{"compound": "isolated Zr adatom at a close-packed step edge of Ag(100)", "method": "PBEsol", "remark": "the adatom is metastable, as it's lower once it enters or rearranges the surface; functionals disagree on its spin", "energy change for attachment to the step from the lower terrace, relative to the terrace site [eV]": -0.713}
{"compound": "Ag/Pd(111) (single adatom, B step, triangular microfacet)", "method": "r2SCAN+rVV10", "remark": "the slab's magnetism may be an artefact", "energy change for attachment to the step from the lower terrace, relative to the terrace site [eV]": -0.647}
{"compound": "isolated Mg adatom at a close-packed step edge of Ta(110)", "method": "RPBE", "energy change for attachment to the step from the lower terrace, relative to the terrace site [eV]": -0.396}
{"compound": "single adatom of Rh at a step of type A (square microfacet) on Al(111)", "method": "PBEsol", "remark": "the adatom is metastable, as it's lower once it enters or rearranges the surface", "energy change for attachment to the step from the lower terrace, relative to the terrace site [eV]": -1.273}
{"compound": "Fe/Ti(0001) (single adatom, B step, triangular microfacet)", "method": "RPBE", "remark": "the adatom is metastable, as it's lower once it enters or rearranges the surface; functionals disagree on its spin", "energy change for attachment to the step from the lower terrace, relative to the terrace site [eV]": -0.596}
{"compound": "single adatom of Pd at a step of type A (square microfacet) on Re(0001)", "method": "RPBE", "energy change for attachment to the step from the lower terrace, relative to the terrace site [eV]": -0.815}
{"compound": "a single Sb adatom at a B step (with a triangular microfacet) of Hf(0001)", "method": "r2SCAN+rVV10", "remark": "the slab's magnetism may be an artefact", "energy change for attachment to the step from the lower terrace, relative to the terrace site [eV]": -0.822}
{"compound": "Al/Ir(111) (single adatom, B step, triangular microfacet)", "method": "PBEsol", "energy change for attachment to the step from the lower terrace, relative to the terrace site [eV]": -0.998}
{"compound": "a single Co adatom at a B step (with a triangular microfacet) of Ru(0001)", "method": "r2SCAN+rVV10", "remark": "the program warned about an electronic state; the slab's magnetism may be an artefact", "energy change for attachment to the step from the lower terrace, relative to the terrace site [eV]": -0.663}